Computed values

formula & case & theory & remark & ¹⁷O C_Q [MHz] \\
\hline
a-InGaZnO$_{4}$ obtained at a quenching rate of 270 K ps⁻¹ & O atom (bonded to 1 In, 1 Ga and 1 Zn at 1.80 to 2.13 Å), quenched sample no. 6, free of defects & HSE06 on r2SCAN geometries & such values missed their lab check; a learned potential made the glass & 4.47 \\
amorphous In-Ga-Zn oxide (In:Ga:Zn = 10:1:1) & O atom (bonded to 3 In and 1 Zn at 2.04 to 2.24 Å), defect-free, quenched sample 4 & HSE06 on r2SCAN geometries & such values missed their lab check; a learned potential made the glass; the sign means little, as η is near 1 & 1.98 \\